Within r²SCAN+rVV10 with HSE06 band edges, cubic barium oxide (100) grown on cubic gallium phosphide (100) is found to have a valence offset (film less substrate) of -1.78 eV and a conduction offset (film less substrate) of -0.762 eV.
Within r²SCAN+rVV10 with HSE06 band edges, orthorhombic strontium hafnate (010) grown on cubic gallium arsenide (100), fit 2 is found to have a valence offset (film less substrate) of -2.72 eV and a conduction offset (film less substrate) of 1.72 eV.
Within r²SCAN+rVV10 with HSE06 band edges, cubic strontium chloride (110) grown on hexagonal lanthanum fluoride selenide (101̄0), fit 2 is found to have a valence offset (film less substrate) of -2.05 eV and a conduction offset (film less substrate) of 2.15 eV.
Within r²SCAN+rVV10 with HSE06 band edges, orthorhombic molybdenum trioxide (100) grown on trigonal strontium metaantimonate (101̄2) is found to have a valence offset (film less substrate) of -0.865 eV and a conduction offset (film less substrate) of -2.52 eV.
Within r²SCAN+rVV10 with HSE06 band edges, trigonal lanthanum oxysulfide (0001) grown on trigonal calcium magnesium nitride (101̄1), fit 3 is found to have a valence offset (film less substrate) of -1.89 eV and a conduction offset (film less substrate) of -1.12 eV.
Within r²SCAN+rVV10 with HSE06 band edges, orthorhombic ScAlN₂(110) [wurtzite (10-10)] grown on cubic zinc selenide (110) is found to have a valence offset (film less substrate) of -0.368 eV and a conduction offset (film less substrate) of 1.50 eV.
trigonal tin disulfide (0001) grown on indium monoselenide (0001) [P6₃/mmc] was studied in r²SCAN+rVV10 with HSE06 band edges, where its valence offset (film less substrate) equals -1.45 eV and its conduction offset (film less substrate) equals -0.292 eV.
Within r²SCAN+rVV10 with HSE06 band edges, hexagonal gallium nitride (0001)A grown on cubic hafnium oxide (111), fit 2 is found to have a valence offset (film less substrate) of 1.23 eV and a conduction offset (film less substrate) of -1.00 eV. Experiment gives the interface of GaN with HfO2 a valence band offset of 0.5 eV (GaN's edge is the higher, ALD HfO2, XPS). Experiment gives the interface of HfO2 with GaN a conduction band offset of 0.5 eV (in size).